DFT results

CaB2S4 (I4/m, #87) by PET-MAD-S 1.6 (machine-learned potential) -> C44 8.55 GPa, polycrystalline Poisson's ratio ν (Hill average) 0.271